DFT (r2SCAN) run on Y5Si3 (yttrium silicide) (space group P63/mcm), T = 600 K (remark: metallic, and in good metals electrons carry most of the heat; by r2SCAN, their part is 5.5 W/(m K) at 300 K; the lattice part leaves out scattering by electrons, so may be too high) finished: κ_lat (a axis) = 2.1 W/m·K, phonon thermal conductivity along b = 2.1 W/m·K, κph ∥ c = 1.6 W/m·K
r2SCAN+rVV10 run on Ga2S3 (gallium sulfide) (space group Cmc21), T = 600 K finished: κph ∥ c = 2.2 W/m·K
DFT (r2SCAN) run on ZnInAlS4 (space group I-4), at 600 K finished: κ_lat (a axis) = 4.4 W/m·K, phonon thermal conductivity along b = 4.4 W/m·K, κph ∥ c = 5.0 W/m·K
r2SCAN+rVV10 run on Mo2Se3S (space group P-6m2), T = 300 K finished: κ_lat (a axis) = 60 W/m·K, phonon thermal conductivity along b = 60 W/m·K, κph ∥ c = 1.6 W/m·K